Computed values

alpha-zirconium monosilicide (Pnma), (001) slab, 7.9 Å film; PBEsol; DOS within ~0.2 eV of E<sub>F</sub>: 0.859 states/eV per atom